DFT results

Q: What does PBE give for MgCdS2 (#160) (remark: doubtful: it includes the strain energy of another functional's geometry)?
A: The ΔEf is -1.04 eV/atom.

Q: What does PBEsol give for PdPtNb6 (#123) (remark: doubtful: it includes the strain energy of another functional's geometry)?
A: The ΔEf is -0.20 eV/atom.

Task: estimate the PBEsol result for Al3GaBi4 (P-43m) (+1% biaxial strain in the (001) plane).
Answer: mass density 6.356 g/cm³, avg. NN distance rNN 2.754 Å, min. Al–1NN distance 2.757 Å, distance from aluminum to the furthest atom in its first coordination sphere 2.757 Å and perpendicular strain ε⊥ along the (001) normal -1.085 %

Q: What does LDA give for TiHfCaBaO6 (#82) (at 5 GPa)?
A: The average electron effective mass is 1.92 m₀.

Q: What does PBE give for Sn2Ag3Cu3 (#160)?
A: The ΔEf is 0.10 eV/atom.

Task: estimate the PBE result for wurtzite SnC (P63mc) (+1.5% biaxial strain in the (0001) plane).
Answer: lattice parameter along the a axis 3.644 Å, lattice parameter c 5.852 Å, mass density 6.449 g/cm³, avg. NN distance rNN 2.214 Å, min. C–1NN distance 2.214 Å and distance from carbon to the furthest atom in its first coordination sphere 2.221 Å

Q: What does GLLB-SC give for Al2GaInSe6 (#8) (-1.2% biaxial strain in the (001) plane)?
A: The average electron effective mass is 0.31 m₀.

Q: What does PBEsol give for Zn5Mg3O8 (#156) (+1% uniaxial strain along [1-100])?
A: The directionally averaged hole effective mass (harmonic mean) is 0.766 m₀, the elastic strain energy is 0.421 meV atom⁻¹ and the σ (uniaxial, tension positive) is 1.198 GPa.